With r2SCAN meta-GGA, we obtain for calcium-ferrite-type CaGa2O4 in Pnma an optical dielectric constant calculated with r2SCAN of 3.97.
Calculations on monoclinic Ca3Sc2Ta2Mo3O20 in C2/c with HSE06 hybrid DFT yield a calculated bandgap of 4.65 eV.
With r2SCAN meta-GGA, we obtain for monoclinic BaCeN2 in Cm a net magnetization of 0.00 Bohr magnetons per atom.
Calculations on trigonal CeThPO2 in P3m1 (temperature: 300) with Boltzmann equation in PET-OMat, on a structure that the potential relaxed and DFT didn't yield a directionally averaged lattice contribution to the thermal conductivity at room temperature (MLFF + BTE) of 6.48 W m-1 K-1, a lattice thermal conductivity (LTC) along the highest-LTC direction, MLFF-based BTE, 300 K of 6.75 W m-1 K-1, a MLIP-BTE phonon thermal conductivity at room temperature, minimised over all directions of 5.95 W m-1 K-1, a max-to-min anisotropy ratio of the phonon thermal conductivity at room temperature from BTE calculations with a machine-learned force field of 1.13, an average isotopically pure lattice thermal conductivity at room temperature (BTE, machine-learning potential) of 6.49 W m-1 K-1 and a mean relative phonon linewidth at room temperature (BTE, machine-learning potential) of 2.00 %.
Calculations on tetragonal CoZnGa2 in I4/mmm (no spin) with r2SCAN+rVV10 yield a density of 8.51 g cm⁻³, a cohesive energy of the solid of 3.20 eV/atom and a D(E_F) of 0.257 per eV per atom.
With r2SCAN meta-GGA, we obtain for orthorhombic GeMoO4 in Cmmm an E_f of -1.91 eV/atom.
Calculations on TiO2-II in Pbcn (temperature: 300, bands: hse06, carriers: holes, doping: 19) with AMSET (r2SCAN's bands fitted to HSE06's, without spin-orbit coupling) yield a hole mobility at room temperature (AMSET) of 51 cm²/Vs, a second-best-axis μ_p at room temperature computed with AMSET of 16 cm²/Vs, a POP share of the total hole scattering rate at room temperature (pure crystal) of 92 %, a 1/τ_POP (holes, pure crystal, 300 K) of 24.1 per ps, a μ_p from AMSET at room temperature and 10¹⁹ holes/cm³ of 49 cm²/Vs and an AMSET electrical conductivity at room temperature for a hole concentration of 10¹⁹ cm⁻³ of 78 S/cm.
With r2SCAN meta-GGA, we obtain for trigonal ordered Rb0.75K0.25BaTiNbO6 in P3m1 a high-frequency relative permittivity of 4.83, a wavenumber of the lowest optical phonon at the Γ point of 24 cm-1, a highest Γ-point phonon frequency including LO–TO splitting of 856 cm-1 and a mean infrared-active phonon frequency of 173 cm-1.